Simulation summary

Task: estimate the r²SCAN+rVV10 result for Pb3Bi2Se6 (R-3m).
Answer: density 7.892 g cm⁻³, average distance from each atom to its closest neighbor 2.979 Å, a-axis lattice constant 4.243 Å, cell parameter along the c axis 61.28 Å and mean bond length between the Pb site and its 6 nearest neighbours 3.050 Å